Calculated properties

Crystal  Symmetry  Method  Remark  Relative energy vs. the P-421m polymorph [meV per atom]
WO3  Pm-3m  RPBE  doubtful: it includes the strain energy of another functional's geometry  40.57